Calculated properties

one Ru adatom on free-standing monolayer 1T-PtSe<sub>2</sub> with one Pt vacancy by RPBE on r²SCAN+rVV10 geometries (remark: not checked against measurements; a trap on the path costs more to leave; from below, a trap on the path costs more to leave; assumes that the spin changes freely) → activation energy for passing through the sheet from above, starting from the landing site 1.16 eV, through-sheet diffusion barrier from below, starting at the landing site 3.50 eV
a-Al<sub>2</sub>O<sub>3</sub> with an OH site density of 7.2 sites/nm², bis(cyclopentadienyl)dihydridomolybdenum adsorbed on a full inhibitor layer of bis(dimethylamino)dimethylsilane (bound by SiMe2(NMe2)2 + H* → SiC4H12N* + C2H7N; 1.8 per nm²), less one molecule per cell,, 1.11 nm² cell by transition-state theory on r²SCAN+rVV10 (remark: not checked against measurements; one patch of a glass that a learned potential made; the slab has a lower form; with estimated vibrations) → Arrhenius parameter E<sub>a</sub> of molecular desorption at 250 °C 1.00 eV, log10 of the pre-exponential for desorption of the adsorbed molecule without reaction, in s⁻¹, at 250 °C 17.0, lg(k<sub>des</sub>/s⁻¹), molecular desorption, T = 150 °C 5.1, lg(k<sub>des</sub>/s⁻¹), molecular desorption, T = 250 °C 7.4, lg(k<sub>des</sub>/s⁻¹), molecular desorption, T = 350 °C 8.9
cubic boron arsenide, P<sub>i</sub> center by DFT-HSE06 (remark: a lower state may be missing; a charge may not be stable; this method missed its lab check) → donor level (+1/0) above E<sub>v</sub> 0.69 eV, donor level (+1/0) below E<sub>c</sub> 1.14 eV
AlN(0001), with NH2 on three in four of the top Al atoms and NH3 on the rest, reaction N-H* + Ru(chd)(CO)3 → N-Ru(CO)3(chd·H)* (with further changes of bonds; Ru(chd)(CO)3 = tricarbonyl(1,3-cyclohexadiene)ruthenium), 1.00 nm² cell, gas at 10 Pa by transition-state theory on ωB97M-V//r²SCAN+rVV10 (remark: r2SCAN+rVV10 missed its lab check on sticking probabilities; the polar slab has an unscreened field; with estimated vibrations) → log k (base 10, k in s⁻¹) for the surface reaction from the adsorbed state at 250 °C -14.9